First-principles data

| Formula | Method | Remark | Result |
|---|---|---|---|
| F-43m InAs(110) on F-43m SiC(110) | r2SCAN+rVV10 | - | work of separation 1.59 J/m²; shortest distance across 2.26 Å; interface dipole -0.465 eV |
| P63/m LaBr3(10-10) on P63/m AcBr3(10-10) | r2SCAN+rVV10 with HSE06 band edges | - | valence offset (film less substrate) 0.243 eV; conduction offset (film less substrate) -0.282 eV |
| SnSe monolayer contacted by Au(110) | r2SCAN+rVV10 with HSE06 band edges | this method failed a lab check: a barrier's change between two contacts, against spectra | electron barrier 0.776 eV; hole barrier 0.769 eV |
| interface between Cr(110) and orthorhombic perovskite-structured NaTaO3(001) | r2SCAN+rVV10 | this method failed a lab check: a work of adhesion's change between two substrates | work of separation 1.88 J/m²; work of adhesion (at most twice the metal's surface energy) 1.88 J/m²; contact angle 114 degrees |